First-principles data

Crystal, Symmetry, Case, Method, Remark, Surface energy γ [J/m2]
SrMgLaIn, F-43m, "(110) face, d_slab = 11.2 Å", PBEsol, -, 0.71
Cd3Se2Te, Imm2, "(010) face, d_slab = 19.8 Å", r²SCAN+SOC, doubtful: it includes the strain energy of another functional's geometry, 0.36
CaLaYAg, P4mm, "(110) face, d_slab = 12.8 Å", HSE06, doubtful: it includes the strain energy of another functional's geometry, 0.68
ZrIn2, I41/amd, "(001) face, d_slab = 6.8 Å", r2SCAN, -, 1.13
Sr3CoC3N3, P63/m, "(0001) face, d_slab = 5.3 Å", PET-OMat-S (machine-learned potential), -, 0.45
AcGaF6, R-3m, "(11-20) face, d_slab = 10.7 Å", r2SCAN, -, 0.44
ordered Ba0.8Ca0.2Te, R-3m, "(11-20) face, d_slab = 9.6 Å", PBEsol, -, 0.54
Ca3SnSe4, P4/mmm, "(110) face, d_slab = 8.8 Å", SCAN+rVV10, doubtful: it includes the strain energy of another functional's geometry, 0.51
CeTi2O6, P-31m, "(11-20) face, d_slab = 7.6 Å", r²SCAN+rVV10, -, 1.38
Au2Cu, Pnma, "(010) face, d_slab = 8.0 Å", PBEsol, -, 1.30
WCo2Al, P4/mmm, "(110) face, d_slab = 7.6 Å", LDA, doubtful: it includes the strain energy of another functional's geometry, 3.19
PtPd3Au2, P4/mmm, "(110) face, d_slab = 11.9 Å", EAM (force field), -, 1.52
Hf2TiNi2, Immm, "(001) face, d_slab = 4.2 Å", HSE06, doubtful: it includes the strain energy of another functional's geometry, 2.37
NbW5Mo4, P4/mmm, "(101) surface, 12.4 Å film", MACE-MPA-0 (machine-learned potential), -, 3.52
CaSc4Zn5, P4/mmm, "(101) face, d_slab = 9.9 Å", LDA, doubtful: it includes the strain energy of another functional's geometry, 1.57
MgCu2Zn4, R-3m, "(10-11) surface, 10.8 Å film", HSE06, doubtful: it includes the strain energy of another functional's geometry, 0.94
Zr2AuAg, I4/mmm, "(100) surface, 8.5 Å film", r2SCAN, -, 1.51
Ni3Te2Se4, C2/m, "(010) surface, 7.3 Å film", PBEsol, -, 0.73
MnFe3, P63/mmc, "(0001) face, d_slab = 9.7 Å", r2SCAN, -, 1.99
In3Se2S2, C2/m, "(010) face, d_slab = 9.6 Å", PBEsol, -, 0.45
YAu4Zn3, R-3m, "(10-10) face, d_slab = 3.8 Å", HSE06, doubtful: it includes the strain energy of another functional's geometry, 1.02
PtPd5GeSi2, Amm2, "(010) face, d_slab = 11.2 Å", r²SCAN+SOC, doubtful: it includes the strain energy of another functional's geometry, 1.51
Ti13Ni2, P-1, "(010) face, d_slab = 12.8 Å", HSE06, doubtful: it includes the strain energy of another functional's geometry, 2.25
Zr2AuZn, P4/mmm, "(110) face, d_slab = 8.7 Å", rev-vdW-DF2, doubtful: it includes the strain energy of another functional's geometry, 1.68
Sr4In2Ga, R-3m, "(10-11) face, d_slab = 9.5 Å", r²SCAN+D4, -, 0.70
Ag2PdO2, C2/m, "(110) surface, 11.3 Å film", mBEEF, doubtful: it includes the strain energy of another functional's geometry, 1.12
U2Co2Sn, P4/mbm, "(100) face, d_slab = 3.6 Å", optPBE-vdW, -, 1.72
L12 MnPd3, Pm-3m, "(111) face, d_slab = 4.4 Å", r2SCAN, doubtful: it includes the strain energy of another functional's geometry, 1.48
ordered Hf2Ge0.5Si0.5, P4/mcc, "(101) face, d_slab = 4.1 Å", HSE06, doubtful: it includes the strain energy of another functional's geometry, 2.22
Li2TaO3, C2/m, "(010) face, d_slab = 4.4 Å", LAK, doubtful: it includes the strain energy of another functional's geometry, 2.02
CuPd6AuSn4, P-3m1, "(10-10) surface, 7.8 Å film", HSEsol, doubtful: it includes the strain energy of another functional's geometry, 1.33
KLiO, Cmce, "(001) face, d_slab = 9.6 Å", r2SCAN, -, 0.92